Simulation summary

We ran HSE06 on ordered Mg0.75Zn0.25O (Imm2) and found that its theoretical smallest direct gap is 4.535 eV.